1. InAs(110) surface without adsorbates, reaction H2Se(g) → SeH* + H* (dissociative adsorption; SeH goes to the In atom and H to the As atom) at two bonded surface atoms (bare In and bare As), 1.57 nm² cell: r2SCAN+rVV10 TS distance between the Se and In atoms that become bonded 2.72 Å, TS distance between the H and As atoms that become bonded 1.72 Å, TS bond length of the Se–H bond that is cleaved 1.95 Å, lower bound on ν‡ (imaginary mode, absolute value) 648 cm-1